compound  symmetry  case  theory  remark  surface energy [J/m2]
ZnMg3Ca2(10-10) surface  P63/mmc, no. 194  15.9 Å thick film  r²SCAN  -  0.73
NiPtRu2(11-20) surface  R3m, no. 160  6.7 Å thick film  GGA-PBEsol  -  2.79
AlBaSiF(100) surface  P4/nmm, no. 129  12.6 Å thick film  HSE  doubtful: it includes the strain energy of another functional's geometry  0.68
MgCdHg2Te4  R3m  (11-20) surface, 6.9 Å film  WC  doubtful: it includes the strain energy of another functional's geometry  0.33
YBiO4  P2/c  (001) surface, 5.4 Å film  r²SCAN+D3(BJ)  -  1.27
In5GaSb6  C2  (100) surface, 13.7 Å film  GGA-PBEsol  -  0.45
In2Ti2N(11-20) surface  R-3m, no. 166  10.9 Å thick film  r²SCAN  -  1.31
beta-ZrSi(100) surface  -  9.3 Å thick film  GGA-PBEsol  -  2.56